Simulation summary

Compound	Space group	Method	Remark	E$_{mix}$ (ref. VFeSb and VFeBi, both F$\bar{4}$3m) [meV per atom]
V$_{4}$Fe$_{4}$Bi$_{3}$Sb	P$\bar{4}$3m	DFT-LDA	doubtful: it includes the strain energy of another functional's geometry	3.184